First-principles data

We ran optB88-vdW on Ti4NbGa3 (space group I4/mmm, tetragonal) and found that its density of states within about 0.2 eV of the Fermi level is 0.491 states/eV per atom. When an Al atom occupying a Ga lattice site (AlGa) in Ti2Ga (space group I4/mmm, tetragonal) (1 in 9) is calculated with PBEsol, the density of states within about 0.4 eV of the Fermi level is 0.854 states/eV per atom. We ran SOGGA on the (10-10) surface of Zr6CN2 (space group P-31m, trigonal) (9.8 Å film) and found that its density of states within about 0.2 eV of the Fermi level is 0.985 states/eV per atom. When Eu substituting for Sr in Sr2Au4AlSn3 (space group P-4m2) (1 in 6) is calculated with r2SCAN, the density of states within about 0.4 eV of the Fermi level is 0.509 states/eV per atom, the spin polarisation near the Fermi level is 29.26 %, the net spin moment of the cell is 6.933 μB and the largest spin moment on one atom is 6.497 μB. When neutral Ti on the Mo site (TiMo) in ZrTiMoCu (space group F-43m, cubic) (32-atom cell, from the pure elements) is calculated with r2SCAN, the formation energy is 0.56 eV. We ran rVV10 on TaPtSe3Te (space group Cm, monoclinic) and found that its volume is 24.4 Å³ per atom. We ran r2SCAN on a (010) film of La6AgIn5 (about 8 Å thick ({110} on the underlying cubic axes), with Sn for the outermost In) and found that its work function is 3.41 eV. We ran r2SCAN on Sb substituting for Se (site 4 of 4) in TiSnPt2Se8 (space group P-1) (1 in 16) and found that its density of states within about 0.4 eV of the Fermi level is 0.253 states/eV per atom. When the (100) surface of LaRhSn3 (space group I4mm) (4.7 Å film) is calculated with HSE06, the calculated band gap is 0.00 eV. We ran HSE06 on a neutral S vacancy defect (VS) (site 2 of 3) in a sheet of TaWS3Se (36-atom cell) and found that its density of states within about 0.4 eV of the Fermi level is 0.153 states/eV per atom. When the (001) surface of Pd4Ag5 (space group I4/mmm, tetragonal) (4.0 Å film) is calculated with PBEsol, the calculated band gap is 0.00 eV. When neutral interstitial H (H_{i}) in K3TeH (space group Pm-3m, cubic) (40-atom cell, from the pure elements) is calculated with r2SCAN+D3(BJ)-ATM (remark: doubtful), the formation energy is 1.82 eV. When a neutral Mg vacancy defect (VMg) in LiMgCl2Br (space group P2_1/m, monoclinic) (30-atom cell) is calculated with DD-r2SCANH (remark: doubtful), the calculated widest gap near the Fermi level is 3.779 eV. We ran r2SCAN on Ba substituting for Cs in CsHF (space group C2/m) (1 in 8) (remark: doubtful) and found that its substitution energy is -0.64 eV. When a sheet of CdHgAsBr (space group Pmma) (2 layers) is calculated with HSE06+D3, the ionization potential is 6.03 eV. When a neutral Fr vacancy defect (VFr) in Fr2AgInCl6 (space group Fm-3m, cubic) (40-atom cell, from the pure elements) is calculated with LDA (remark: doubtful: it includes the strain energy of another functional's geometry), the formation energy is 5.15 eV.